Calculated properties

GFN1-xTB (tight binding) predicts that Cu3Cl2Br in I4/mmm has a hole eff. mass (directional harmonic avg.) of 1.503 m0, a G_Hill of 24.05 GPa, a Young's modulus (Voigt–Reuss–Hill average) of 65.40 GPa, a stiffness matrix element C11 of 108.6 GPa and a stiffness matrix element C12 of 69.74 GPa.
optB88-vdW gives hexagonal WMoTe4 in P-6m2 a hole eff. mass (directional harmonic avg.) of 1.199 m0.
TPSS predicts that cubic BaCaTiZrO6 in F-43m (at the lattice parameters of SrCaTiZrO6) (remark: doubtful) has a hole eff. mass (directional harmonic avg.) of 1.208 m0.
LAK gives tetragonal iron trigallide in P42/mnm ((001)-plane biaxial strain: +1.2%) a hole eff. mass (directional harmonic avg.) of 1.208 m0.
TPSS predicts that rhombohedral LiTaN2 in R-3m has a hole eff. mass (directional harmonic avg.) of 0.354 m0.
TPSS predicts that ScGe2TaO6 in Fm-3m (at 3 GPa) (remark: doubtful) has a hole eff. mass (directional harmonic avg.) of 1.552 m0.
PBE gives cubic Mg3ZnTe4 in P-43m ((111)-plane biaxial strain: -1%) a hole eff. mass (directional harmonic avg.) of 0.350 m0, a strain energy of 1.445 meV per atom and an average in-plane stress (tensile positive) of -0.689 GPa.
PBE+D3 predicts that rhombohedral InAl2GaO6 in R3 ((0001)-plane biaxial strain: +1%) (remark: doubtful) has a hole eff. mass (directional harmonic avg.) of 1.775 m0.
r2SCAN predicts that orthorhombic Ba2YInSe5 in Cmc21 (+1% equibiaxial strain in (001), other strain components zero) has a hole eff. mass (directional harmonic avg.) of 0.605 m0, a strain energy of 1.438 meV per atom and an average in-plane stress (tensile positive) of 0.844 GPa.
PBEsol predicts that ZrPtS4 in P2/m has a hole eff. mass (directional harmonic avg.) of 0.504 m0.
PBEsol+D3(BJ) predicts that monoclinic Cu2InGaO4 in P2/m (-3% uniaxial deformation along [100], cell otherwise fixed) (remark: doubtful) has a hole eff. mass (directional harmonic avg.) of 1.007 m0.
PBEsol predicts that tetragonal CaZrO2Se in P4/mmm (remark: doubtful) has a hole eff. mass (directional harmonic avg.) of 1.633 m0.
PBE gives cubic Ba2BiSbO6 in Fm-3m (+2% uniaxial deformation along [111], cell otherwise fixed) a hole eff. mass (directional harmonic avg.) of 0.716 m0, a strain energy of 3.129 meV per atom and a uniaxial tensile stress (negative in compression) of 3.242 GPa.
BLYP predicts that Hf2ZrTiO8 in R3m has a hole eff. mass (directional harmonic avg.) of 0.745 m0.
PBEsol predicts that orthorhombic Nb2S5 in Pbam (remark: doubtful) has a hole eff. mass (directional harmonic avg.) of 0.645 m0.
LAK gives ScNbO4 in P-4m2 a hole eff. mass (directional harmonic avg.) of 1.401 m0.
GFN1-xTB (tight binding) gives h-boron nitride (+2% equibiaxial strain in (0001), other strain components zero) (remark: doubtful) a hole eff. mass (directional harmonic avg.) of 1.302 m0.
PBE+D3(BJ) gives AlB2N3 in Amm2 (remark: doubtful) a hole eff. mass (directional harmonic avg.) of 1.319 m0.
PBEsol+D3 gives orthorhombic MgCd2PbO4 in Amm2 (remark: doubtful) a hole eff. mass (directional harmonic avg.) of 4.267 m0.
GFN1-xTB (tight binding) gives SiGe in P-3m1 (-1.5% uniaxial strain along [0001]) a hole eff. mass (directional harmonic avg.) of 0.246 m0, a strain energy of 2.125 meV per atom and a uniaxial tensile stress (negative in compression) of -1.944 GPa.
r2SCAN gives orthorhombic BaSrZr2O6 in Amm2 (remark: doubtful) a hole eff. mass (directional harmonic avg.) of 1.303 m0.
PBEsol+D3(BJ) gives monoclinic Se3Cl2 in P21/c (+2.4% uniaxial strain parallel to [100]) (remark: doubtful) a hole eff. mass (directional harmonic avg.) of 1.188 m0.
r2SCAN gives hexagonal Ge3Hf3N8 in P-6 ((0001)-plane biaxial strain: -1%) a hole eff. mass (directional harmonic avg.) of 1.432 m0, a strain energy of 2.722 meV per atom and an average in-plane stress (tensile positive) of -2.776 GPa.
LDA predicts that Al2PAs in R3m has a hole eff. mass (directional harmonic avg.) of 0.289 m0.
PBEsol gives monoclinic BaNCSCl in P21/m (remark: doubtful) a hole eff. mass (directional harmonic avg.) of 2.663 m0.
LDA gives rhombohedral zinc silicon nitride in R-3m (under +3.6% shear between [0001] and [11-20]) a hole eff. mass (directional harmonic avg.) of 0.647 m0, a strain energy of 3.117 meV per atom and a σ_shear of 3.251 GPa.
PBE predicts that Sr2ScTaO6 in P4/mmm (remark: doubtful) has a hole eff. mass (directional harmonic avg.) of 1.473 m0.
PBEsol predicts that Cs2Sn2Cl3Br3 in P4mm has a hole eff. mass (directional harmonic avg.) of 0.146 m0.
PBEsol predicts that tetragonal Sr2TiSnO6 in P4/m (at the lattice parameters of Sr2HfSnO6) has a hole eff. mass (directional harmonic avg.) of 1.130 m0.
PBE+U predicts that Cu2InAlO4 in P-3m1 (on the lattice of Cu2GaAlO4) (remark: doubtful) has a hole eff. mass (directional harmonic avg.) of 2.124 m0.
PBEsol+D3 gives BrF3 in Cmc21 a hole eff. mass (directional harmonic avg.) of 1.763 m0.
PBE predicts that cubic Al4As3P in P-43m has a hole eff. mass (directional harmonic avg.) of 0.255 m0, a G_Hill of 41.58 GPa, a Young's modulus (Voigt–Reuss–Hill average) of 104.4 GPa, a stiffness matrix element C11 of 109.1 GPa and a stiffness matrix element C12 of 51.96 GPa.